Q: What does r²SCAN+rVV10//rev-vdW-DF2 give for the decomposition of NH3* to NH2* + H* over Ir(111) in the presence of coadsorbed cyclopentadienyl (Cp) at 1.9 nm⁻² (1.61 nm² cell) (remark: the same calculation in rev-vdW-DF2 missed its lab check on clean surfaces' barriers; the layer rearranges into a lower form than its reference; the layer has a lower arrangement that the search missed)?
A: The reverse barrier referenced to the products adsorbed separately is 1.05 eV.

Task: estimate the RPBE//rev-vdW-DF2 result for bond scission SiH3CH3* → CH3* + SiH3* on Si-terminated MnP-structure RhSi(011) (b < a < c) bearing 12.6 Si per nm² (1.58 nm² cell) (remark: the search may have missed a lower arrangement of the layer).
Answer: reverse barrier referenced to the products adsorbed separately 2.52 eV and TS energy vs. gas-phase reactant 1.94 eV

Task: estimate the RPBE//rev-vdW-DF2 result for the reaction SiH4* → SiH3* + H* on Ru(10-15) precovered with 8.9 O per nm² (1.35 nm² cell) (remark: the layer rearranges into a higher form than its reference, and a lower one may exist; the search may have missed a lower arrangement of the layer; the saddle is mainly another motion than the bond's breaking).
Answer: reverse barrier referenced to the products adsorbed separately 0.64 eV and TS energy vs. gas-phase reactant -0.30 eV

Task: estimate the r²SCAN+rVV10//rev-vdW-DF2 result for the reaction Mo(PF3)6* → Mo(PF3)5* + PF3* on Mo(110) precovered with 4.6 N per nm² (1.75 nm² cell) (remark: the same calculation in rev-vdW-DF2 missed its lab check on clean surfaces' barriers; the layer rearranges into a higher form than its reference, and a lower one may exist; an adsorbed state may be short-lived; the search may have missed a lower arrangement of the layer; only an estimate, as no saddle converged).
Answer: reverse barrier referenced to the products adsorbed separately 4.70 eV

Task: estimate the optB88-vdW//rev-vdW-DF2 result for the surface step H2* → 2 H* over Al-terminated Al3Ti(110) carrying 8.6 I per nm² (1.4 nm² cell) (remark: the same calculation in rev-vdW-DF2 missed its lab check on clean surfaces' barriers; the surface itself rearranges; the layer rearranges into a lower form than its reference; an adsorbed state may be short-lived; the layer has a lower arrangement that the search missed; counts from the reactant's rearranged layer; the top may be too high, as its layer is in a higher form than the reactant's; the search may have missed a lower arrangement of the layer; may include a further rebuilding of the surface; a lower path may have been missed; DFT didn't follow the whole path).
Answer: reverse barrier referenced to the products adsorbed separately 1.86 eV

Q: What does RPBE//rev-vdW-DF2 give for the reaction Si3H8* → SiH3SiH2* + SiH3* on Si-terminated IrSi(011) (axes b < a < c) precovered with 5.1 F per nm² (1.57 nm² cell) (remark: a bond is so stretched that an adsorbate may be little more than its pieces; the surface itself rearranges; only an estimate, as no saddle converged; further bonds break past the saddle)?
A: The reverse barrier referenced to the products adsorbed separately is 2.68 eV.

Q: What does rev-vdW-DF2 give for SiH3CH3* → SiH2CH3* + H* on Ni/Si-terminated NiSi(111) with 2.6 preadsorbed PF3 per nm² (1.16 nm² cell) (remark: this method missed its lab check on clean surfaces' barriers; the layer rearranges into a higher form than its reference, and a lower one may exist)?
A: The reverse barrier referenced to the products adsorbed separately is 1.56 eV.

Task: estimate the r²SCAN+rVV10//rev-vdW-DF2 result for the surface step RhCl(CO)(ads) → RhCl(ads) + CO(ads) on Al/Rh-terminated RhAl(110) with a preadsorbed Cl coverage of 4.0 nm⁻² (1.01 nm² cell) (remark: the same calculation in rev-vdW-DF2 missed its lab check on clean surfaces' barriers; the barrier may be too high, as the path starts above the reactants' lowest state).
Answer: reverse barrier referenced to the products adsorbed separately 0.39 eV and ΔE_TS relative to the clean surface (gas-phase reference for both) 0.54 eV